First-principles data

| compound | space group | system | method | electron effective mass [m_e] |
|---|---|---|---|---|
| BaSrTi2O6 | Fm-3m | +1% uniaxial strain along [110] | DFT (LDA) | 0.55 |
| Al8Te4Se3S | P3m1 | -1.2% biaxial strain in the (0001) plane | r2SCAN+D3(BJ) | 0.61 |